First-principles data

According to r2SCAN meta-GGA, P_N (next to 1 Ti and 5 Zr) in Zr3TiN4 [I4/mmm, tetragonal] (1 in 16) has a density of states within about 0.4 eV of the Fermi level of 0.406 states/eV per atom.
At the DFT (PBEsol) level, CaFeSn3 [I4mm, tetragonal] shows a bulk modulus of 62 GPa.